Computed values

Formula, System, Method, Remark, Interaction energy (2 Å apart) [eV]
isolated neutral Nb–W diatomic system, "lowest electronic state found, relative to the separate atoms", scalar-relativistic CCSD(T), "not checked against measurements; lacks spin-orbit coupling, which matters here; less sure, as one determinant describes the pair poorly", -4.456